Computed values

r²SCAN gives the (311) face of Ni2TiSi [Fm-3m] (without spin polarization) a surface formation energy of 2.0 J/m2.
r²SCAN predicts that the (001) surface of YCuSi2 [Cmcm] has a surface formation energy of 1.1 J/m2.
r²SCAN gives ZnSnO2 [C2/m] a compression modulus of 48 GPa.
HSE06 predicts that SnSi2O6 [C2/c] has a computed VBM–CBM gap of 5.3 eV.
r2SCAN+rVV10 gives Ta2PdSe4S2 [C2/m] a modulus of rigidity (G) of 23 GPa and an E-modulus of 59 GPa.
r2SCAN+rVV10 gives Sr2SiS4 [Pnma] a net spin moment of 0.0 μB/atom.
r²SCAN gives ordered Sn0.875Ge0.125O2 [Immm] a mass density of 6.84 g/cm³, a ΔE vs. competing phases of 20 meV/atom and a crystal binding energy relative to isolated atoms of 4.85 eV/atom.
r²SCAN predicts that La3PtSn [Pnma] has a computed VBM–CBM gap of 0.0 eV.
r2SCAN+rVV10 predicts that LiBa2Zn16 [R3m] has a formation energy of -0.2 eV/atom.
r²SCAN gives the (100) face of LaPd8Cu4 [I4/mmm] a fluorine adsorption energy calculated with the r²SCAN functional of -1.147 eV.
HSE06 predicts that Cd2Sn3O8 [C2/m] has a computed VBM–CBM gap of 2.9 eV.
r2SCAN+rVV10 predicts that ThCCl [C2/m] has a compression modulus of 43 GPa.
r²SCAN predicts that TiPo [P63/mmc] has a compression modulus of 51 GPa.
r²SCAN predicts that the (100) face of gallium vanadate (GaVO4) [I-4] has a surface formation energy of 0.7 J/m2.
the study of doping limits (r2SCAN+rVV10, against HSE06's band edges) predicts that ordered Sn0.5Ge0.5Se [Pmc21] has an n-type Fermi-level pinning position below the conduction band edge of 0.35 eV and a lowest Fermi level attainable by p-type doping, referenced to the VBM of -0.17 eV.
r²SCAN gives the (012) face of Zr2AlGe [P21/m] (remark: on (012), next to Zr) a r2SCAN H2* dissociation barrier of 0.14 eV and a transition-state (TS) energy for H2 splitting at the r2SCAN level of -0.26 eV.